Calculated properties

crystal, system, theory, remark, result
wurtzite-structure Al0.75Sc0.25N with 6.25% cation-site occupancy by zirconium and 2.08% charge-compensating metal-site vacancies, "stress-free, Al32Sc12Zr3N48 SQS supercell, one configuration", HSE, this method missed its lab check, calculated band gap (counting any defect levels) 3.66 eV
SnS-type GeS monolayer, "uniaxial strain ε = -2% (armchair), other in-plane axis fixed, optimized from a polar initial guess", r2SCAN+rVV10, not checked against measurements, calculated band gap 1.88 eV
polar orthorhombic Hf0.5Zr0.5O2 (space group 29) with cation-site Ca at 3.12% and compensating O vacancies on 1.56% of the O sublattice, "(001) layer, -1% biaxial strain, one quasi-random Zr16Hf15CaO63 structure, lowest polarization-inversion path found with no constraint on the path, 32 formula units", HSE06 on r2SCAN+rVV10 geometries, -, calculated band gap (at the transition state) 5.24 eV
"non-polar orthorhombic (Pbcn) HfO2 with Zr on 75% of the cation sites, with the dopants filling adjacent cation planes in turn, normal to the polar phase's a axis", Zr24Hf8O64 cell at its equilibrium lattice parameters, HSE06 on r2SCAN+rVV10 geometries, -, calculated band gap (counting any defect levels) 6.24 eV
perovskite SrHfO3 with 2 substitutional Ta_Hf and 1 V_Sr in 8 formula units, "most stable of the configurations tested, unstressed, P1 space group", GGA-PBEsol, not checked against measurements, calculated band gap 3.61 eV
anatase TiO2 with 1 Bi for Ti and 1 Ta for Ti in 8 formula units, "lowest arrangement found, stress-free, space group P1", GGA-PBEsol, not checked against measurements, calculated band gap 1.57 eV
rs-Al0.83Sc0.17N with 4.17 cation% La, "stress-free, Al38Sc8La2N48 SQS supercell, one configuration", GGA-PBEsol, the same calculation in HSE06 missed its lab check, calculated band gap (counting any defect levels) 1.49 eV
tetragonal Hf0.5Zr0.5O2 in P42/nmc with Al at 6.25% and Ga at 6.25% of the cation sites and O vacancies at 3.12% of the O sites for charge neutrality, "stress-free, Hf14Zr14Al2Ga2O62 SQS supercell, one configuration", HSE, "not checked against measurements; the tetragonal cell is distorted, and is tetragonal only on average", calculated band gap (counting any defect levels) 5.56 eV